First-principles data

formula & system & theory & ²⁷Al quadrupolar coupling constant [MHz] & asymmetry parameter of the electric-field-gradient (EFG) tensor & Voronoi atomic spin population ρ [electrons] & site-projected net spin of s character (PAW sphere) [electrons] & atomic p spin population ρ$_{p}$ (PAW sphere) [electrons] & integrated d spin density inside the atomic PAW sphere [electrons] \\
\hline
alpha-Al$_{2}$O$_{3}$ & Zr-C pair (Zr$_{Al}$–C$_{O}$), charge 0, spin 1/2, about C1 symmetry, nucleus: Al with 5 O at 1.87 to 2.05 Å and 1 C at 1.92 Å, 1.92 Å from the atom with the most spin & HSE06 & -12.7 & 0.22 & 0.004 & -0.004 & -0.004 & 0.003 \\